DFT results

- SnAlCo (Pnma, orthorhombic): PET-OMat-S (machine-learned potential) min. optical phonon freq. at Γ (imag. as negative) 64.55 cm⁻¹
- ZnCu3Ca4 (Pmm2, orthorhombic): SevenNet-0 (machine-learned potential) min. optical phonon freq. at Γ (imag. as negative) 51.38 cm⁻¹
- ZrCu4S4 (I-42m, tetragonal): SevenNet-0 (machine-learned potential) min. optical phonon freq. at Γ (imag. as negative) 54.76 cm⁻¹
- ZnNi2Ti (P4/mmm, tetragonal): r2SCAN min. optical phonon freq. at Γ (imag. as negative) 165.3 cm⁻¹
- Bi2GeN (P63/mmc): MACE-MPA-0 (machine-learned potential) min. optical phonon freq. at Γ (imag. as negative) -244.3 cm⁻¹
- IrV9 (C2/m, monoclinic): PET-OMat-S (machine-learned potential) min. optical phonon freq. at Γ (imag. as negative) 144.1 cm⁻¹
- ScAuO2 (R-3m, rhombohedral): SevenNet-l3i5 (machine-learned potential) min. optical phonon freq. at Γ (imag. as negative) 102.5 cm⁻¹
- CdBr2, sheet, +2% uniaxial strain in its plane, at right angles to a shortest lattice vector, other dimensions held: BLYP min. optical phonon freq. at Γ (imag. as negative) 60.65 cm⁻¹
- NiMo2Nb (R-3m, rhombohedral): PBEsol min. optical phonon freq. at Γ (imag. as negative) -35.70 cm⁻¹
- Ni3Co3NbTa (Amm2, orthorhombic): PET-OMat-S (machine-learned potential) min. optical phonon freq. at Γ (imag. as negative) 107.1 cm⁻¹
- CrV2Ti (Immm, orthorhombic): PBEsol min. optical phonon freq. at Γ (imag. as negative) 183.7 cm⁻¹
- ZnPb2NSb (P21/m, monoclinic): SevenNet-0 (machine-learned potential) min. optical phonon freq. at Γ (imag. as negative) 20.42 cm⁻¹
- Fe3Se4 (Fd-3m, cubic): PBEsol (remark: not the ground state) min. optical phonon freq. at Γ (imag. as negative) -69.49 cm⁻¹
- ZnCuRhY3Cd3 (P-62c, hexagonal): MACE-MPA-0 (machine-learned potential) min. optical phonon freq. at Γ (imag. as negative) 52.46 cm⁻¹
- PtIrMnTi (Pmmm, orthorhombic): r2SCAN (remark: doubtful) min. optical phonon freq. at Γ (imag. as negative) 92.12 cm⁻¹
- Al4NiYSi2 (R-3m, rhombohedral): PET-OMat-S (machine-learned potential) min. optical phonon freq. at Γ (imag. as negative) 90.08 cm⁻¹
- W6Nb (C2/m, monoclinic): GFN1-xTB (tight binding) min. optical phonon freq. at Γ (imag. as negative) 86.27 cm⁻¹
- Ru3Pt2NiAl2 (P4/mmm): PET-OMat-S (machine-learned potential) min. optical phonon freq. at Γ (imag. as negative) 75.69 cm⁻¹
- NiSrH6 (R-3m, rhombohedral): MACE-MPA-0+D3(BJ) (machine-learned potential) min. optical phonon freq. at Γ (imag. as negative) 95.93 cm⁻¹
- LiN3 (R-3m, rhombohedral), applied [0001]–[1-100] shear of +3.38%: PBEsol min. optical phonon freq. at Γ (imag. as negative) 106.3 cm⁻¹, one-third of the trace of the high-frequency dielectric tensor 2.840, n∞ (orientational average) 1.685
- UCsO3Br (P21/m, monoclinic), +3% [010] uniaxial strain: r2SCAN min. optical phonon freq. at Γ (imag. as negative) 25.55 cm⁻¹, one-third of the trace of the high-frequency dielectric tensor 3.405, n∞ (orientational average) 1.845
- C21H12OSe2 (P2/c, monoclinic): rVV10 (remark: doubtful: the cells may differ in a second way, such as a distortion that only some of them made, so their differences needn't come from the stated change) min. optical phonon freq. at Γ (imag. as negative) 29.03 cm⁻¹
- IrFeHf2 (P4/mmm, tetragonal): PBEsol min. optical phonon freq. at Γ (imag. as negative) 101.8 cm⁻¹
- Cd2BaP2 (P-3m1, trigonal), (11-20)-plane biaxial strain: +3%, cell clamped out of plane: PBEsol min. optical phonon freq. at Γ (imag. as negative) 61.75 cm⁻¹
- perovskite UKO3: LDA+U (remark: doubtful) min. optical phonon freq. at Γ (imag. as negative) 97.48 cm⁻¹
- SnCdK2I6 (R3, rhombohedral): PBEsol min. optical phonon freq. at Γ (imag. as negative) 26.47 cm⁻¹
- ordered Sn0.4Ge0.6Te (Immm, orthorhombic): PET-OMAD-S (machine-learned potential) min. optical phonon freq. at Γ (imag. as negative) -71.46 cm⁻¹
- Al5NiAgRh (P3m1, trigonal): MACE-MPA-0 (machine-learned potential) min. optical phonon freq. at Γ (imag. as negative) 56.63 cm⁻¹
- GeIBr2 (C2/m): PET-OMAD-S+D3(BJ) (machine-learned potential) min. optical phonon freq. at Γ (imag. as negative) 17.10 cm⁻¹
- BiPbAu6 (Pmm2, orthorhombic): HSE06 min. optical phonon freq. at Γ (imag. as negative) 25.65 cm⁻¹
- ordered Ti0.25Zr0.75Ni (Pmmm, orthorhombic): PET-OMat-S (machine-learned potential) min. optical phonon freq. at Γ (imag. as negative) -51.26 cm⁻¹
- NaC9H7O7 (P-1, triclinic), -1% [001] uniaxial strain: r2SCAN min. optical phonon freq. at Γ (imag. as negative) 55.78 cm⁻¹, one-third of the trace of the high-frequency dielectric tensor 2.615, n∞ (orientational average) 1.617